Within DFT-PBEsol, a neutral selenium monovacancy in trigonal Hf6FeSe2 [P31m] (supercell size: 27 atoms, reference: pure elements) is found to have a ΔEf of 4.2 eV.